formula & space group & case & method & remark & result & experiment \\
\hline
ordered MoS₀.₇₅SeTe₀.₂₅ & Cm & uniaxial [010] strain of +1.6% & GFN1-xTB (tight binding) & - & direction-averaged hole mass mh (harmonic mean) 2.099 m₀ & - \\
Mg2ZnO3 & P-3m1 & -1.2% biaxial strain in the (0001) plane & PBE & - & direction-averaged hole mass mh (harmonic mean) 1.056 m₀; total energy per atom referenced to zero strain 3.260 meV/atom; average in-plane stress (tensile positive) -4.243 GPa & - \\
GaAl2BN4 & P3m1 & - & PBEsol & - & direction-averaged hole mass mh (harmonic mean) 0.664 m₀; arithmetic mean of the Voigt and Reuss shear moduli 86.84 GPa; Young's modulus E in the Hill approximation 230.0 GPa; second-order elastic constant C11 318.4 GPa; second-order elastic constant C12 198.0 GPa & - \\
ordered In₀.₂Ga₀.₄Al₀.₄N & R3m & ε_biax = -2.4% in the (112̄0) plane & PBEsol & - & direction-averaged hole mass mh (harmonic mean) 0.663 m₀; total energy per atom referenced to zero strain 16.72 meV/atom; average in-plane stress (tensile positive) -9.430 GPa & - \\
ordered Mg₀.₄Zn₀.₆O & R3m & - & PBE & - & direction-averaged hole mass mh (harmonic mean) 0.811 m₀ & - \\
ordered BaZr₀.₅Ti₀.₅O₃ & P4/mmm & -1.5% equibiaxial strain in (110), other strain components zero & PBE & doubtful & direction-averaged hole mass mh (harmonic mean) 1.333 m₀ & - \\
zircon-type ZrSiO₄ & - & uniaxial [001] strain of +0.75% & WC & doubtful: the differences between the cells may be largely numerical noise or rounding & direction-averaged hole mass mh (harmonic mean) 2.132 m₀ & - \\
thortveitite-type In2Ge2O7 & C2/m & - & PBEsol & - & direction-averaged hole mass mh (harmonic mean) 1.215 m₀ & - \\
Mo2Se3Te & P3m1 & +2.4% biaxial strain in the (0001) plane & GLLB-SC & - & direction-averaged hole mass mh (harmonic mean) 0.963 m₀ & - \\
ordered SnGe₀.₅Si₁.₅N₄ & Pm & - & PBE & doubtful & direction-averaged hole mass mh (harmonic mean) 1.607 m₀ & - \\
GaCl₂ & Pnna & ε_biax = -1.5% in the (001) plane & PBEsol & doubtful & direction-averaged hole mass mh (harmonic mean) 2.430 m₀ & - \\
NbTaAgLiO₆ & C2 & - & PBE & - & direction-averaged hole mass mh (harmonic mean) 2.451 m₀ & - \\
wurtzite ZnSe & P63mc & +3% biaxial strain in the (0001) plane & WC & - & direction-averaged hole mass mh (harmonic mean) 0.182 m₀ & unstrained ZnSe (F-43m): hole mass 0.6 m_e (density-of-states) \\
HgMg7S6Se2 & Cm & - & LDA & - & direction-averaged hole mass mh (harmonic mean) 0.597 m₀ & - \\
PbS₂O₅ & P2₁/c & - & PBE & - & direction-averaged hole mass mh (harmonic mean) 1.516 m₀ & - \\
GeF2 & Pnma & +3% uniaxial strain along [010] & vdW-DF & doubtful & direction-averaged hole mass mh (harmonic mean) 5.186 m₀ & - \\
Al₃B₄N₇ & Cm & at p = 2 GPa & r²SCAN+rVV10 & - & direction-averaged hole mass mh (harmonic mean) 1.212 m₀ & - \\
In5ScN6 & R3 & - & PBEsol & - & direction-averaged hole mass mh (harmonic mean) 0.310 m₀ & - \\
ordered AlSb₀.₈As₀.₂ & I4̄ & - & r2SCAN & - & direction-averaged hole mass mh (harmonic mean) 0.216 m₀; arithmetic mean of the Voigt and Reuss shear moduli 34.60 GPa; Young's modulus E in the Hill approximation 86.85 GPa; second-order elastic constant C11 98.42 GPa; second-order elastic constant C12 35.79 GPa & - \\
ScGaAl2N4 & P-42m & - & LAK & - & direction-averaged hole mass mh (harmonic mean) 2.101 m₀ & - \\
AlGa2BN4 & Pm & - & LAK & - & direction-averaged hole mass mh (harmonic mean) 0.604 m₀ & - \\
MgSnCdO₃ & Pmm2 & - & LDA & - & direction-averaged hole mass mh (harmonic mean) 1.645 m₀ & - \\
SnC & P6₃mc & ε_biax = +1% in the (0001) plane & r2SCAN & - & direction-averaged hole mass mh (harmonic mean) 0.225 m₀; total energy per atom referenced to zero strain 3.181 meV/atom; average in-plane stress (tensile positive) 3.265 GPa & - \\
TiMgO₃ & P4mm & - & PBE+D3(BJ) & doubtful & direction-averaged hole mass mh (harmonic mean) 1.424 m₀ & - \\